Calculated properties

compound & system & functional & remark & final-state length of the newly formed Al–F bond [angstrom] \\
\hline
fluorinated α-Al2O3(0001), with 15.3 bridging F per nm² & etch step *AlF3 + HF(g) → *AlF3-F + H (on 1 O) (HF splitting its H-F bond), simulation box with 1.37 nm² in-plane area & r²SCAN+rVV10 & a surface atom is also pulled from its site; the reacting atom has left the lattice & 1.62 \\
NH$_2$- and H-covered (10$\bar{1}$0) face of AlN (one NH$_2$ on each topmost aluminum, one H on each topmost nitrogen) & etch step *Al + *NH2 + HF(g) + H2O(g) → *Al-F + H2O(g) + NH3(g) (HF turning NH2 into NH3, with H2O as the proton's relay), simulation box with 0.93 nm² in-plane area & r²SCAN+rVV10 & - & 1.69 \\